Within DFT (r2SCAN), Al₃Ag₂IrZrHf₂ [Amm2] is found to have a states at the Fermi level of 0.59 per eV per atom. AlZn₃Nb₁₂ [Pmmm] was studied in DFT (r2SCAN), where its states at the Fermi level equals 1.01 per eV per atom. Sn₃Ni₄MgY₂ [P-4m2] was studied in DFT (r2SCAN), where its states at the Fermi level equals 0.63 per eV per atom. Y₅Ge₂Bi₂ [Cmce] was studied in r²SCAN+rVV10, where its states at the Fermi level equals 0.67 per eV per atom. Within DFT (r2SCAN), La2Ni12Si7 [P-6] is found to have a states at the Fermi level of 0.42 per eV per atom. Within DFT (r2SCAN), RhFe₂Ti₃ [P4/mmm] is found to have a states at the Fermi level of 0.44 per eV per atom. Within DFT (r2SCAN), Pd₂Sr₃RaO₄F₄ [P4mm] is found to have a states at the Fermi level of 0.23 per eV per atom. Within DFT (r2SCAN), InZnAg₂ [P4mm] is found to have a states at the Fermi level of 0.26 per eV per atom. Within DFT (r2SCAN), Al₈Mg [I4/mmm] is found to have a states at the Fermi level of 0.35 per eV per atom. Co3RhGa4 [Pmmm] was studied in DFT (r2SCAN), where its states at the Fermi level equals 0.30 per eV per atom. Sn₄Sr₃ [Cmcm] was studied in DFT (r2SCAN), where its states at the Fermi level equals 0.43 per eV per atom. dititanium carbide (Ti₂C) [Pnma] was studied in DFT (r2SCAN), where its states at the Fermi level equals 0.67 per eV per atom.